Calculated properties

Q: What does r2SCAN+rVV10 give for Ag1 Br3 Cs1 Tl1 [P2<sub>1</sub>/m]?
A: The V<sub>zz</sub>(Ag) is -2.60 ×10²¹ V/m² and the η<sub>Q</sub>(Ag) is 0.10.